Simulation summary

[r2SCAN meta-GGA] an In vacancy with added 2 H near the interface of amorphous Al2O3 on bixbyite In2O3(001), 3.7 Å into the bixbyite In2O3 from interface 1 (remark: one site in one model; not checked against measurements): binding energy (positive if bound) relative to 2 separate atoms of interstitial H 7.3 Å into the bixbyite In2O3 (Fermi level at the VBM of bixbyite In2O3) = 1.36 eV, binding energy (positive if bound) relative to 2 separate atoms of interstitial H 7.3 Å into the bixbyite In2O3 (Fermi level at mid-gap of bixbyite In2O3) = 3.31 eV, binding energy (positive if bound) relative to 2 separate atoms of interstitial H 7.3 Å into the bixbyite In2O3 (Fermi level at the CBM of bixbyite In2O3) = 3.94 eV